| crystal | symmetry | theory | theoretical band-gap energy [eV] |
|---|---|---|---|
| KNa2CrBr6 | R3 | HSE06 | 3.3 |
| InAg3Sr | Imma | r2SCAN | 0.0 |